crystal; symmetry; system; functional; work function [eV]; experiment
AlSb; I-4m2; (100) surface, 8.2 Å film; r²SCAN; 4.5; AlSb (zincblende, F-43m): work function 4.86 eV